Simulation summary

r²SCAN+rVV10 gives Ba4N2HCl (R-3m) a density of 5.02 g/cm³, an energy above competing phases of 11 meV/atom and a cohesive energy of 3.96 eV/atom. r²SCAN gives Li7BaZn intermetallic (P4/mmm, tetragonal) a density of 1.86 g/cm³, an energy above competing phases of 62 meV/atom, a cohesive energy of 1.60 eV/atom and a states at Fermi level of 0.56 per eV per atom. at 0 K, the Pockels tensor predicts that NaZrO5P (C2/c, monoclinic) has a largest clamped Pockels coefficient r of 0.00 pm/V, a largest clamped n³r over the permittivity along the field of 0.00 pm/V and a clamped n³r in the best direction of 0.0 pm/V. r²SCAN predicts that Na4Zn3Ni9O16 (sodium zinc nickel oxide) (P-1, triclinic) has a formation energy of -1.3 eV/atom. r²SCAN gives Ru3OsSi4 (ruthenium osmium silicide) (R-3m, rhombohedral) a formation energy of -0.6 eV/atom. rev-vdW-DF2 predicts that hafnium tritelluride (HfTe3) (P2_1/m, monoclinic) has a magnetic moment of 0.0 μB/atom. r²SCAN+rVV10 gives AgTmS2 (silver thulium sulfide) (I4_1md, tetragonal) (remark: 4f moments left out) a magnetic moment of 0.0 μB/atom. r²SCAN+rVV10 gives Cs2PbSnBr6 (cesium lead tin bromide) (Fm-3m, cubic) a hole mass in the heaviest direction of 0.12 mₑ, a holes' distance to the next band at their edge of 2.49 eV, an electrons' least distance to the next band, among the states near their edge of 0.00 eV and a holes' least distance to the next band, among the states near their edge of 2.39 eV.